H₅Li₂Pt₂ (Imma); r²SCAN (remark: the crystal is unstable); decomposition energy per H₂ released -1.95 eV per molecule